| Crystal | Symmetry | Theory | Modulus of elasticity in shear [GPa] | Modulus of elasticity [GPa] |
|---|---|---|---|---|
| IrVI$_6$ | P-31m | r2SCAN+D4 | 7 | 18 |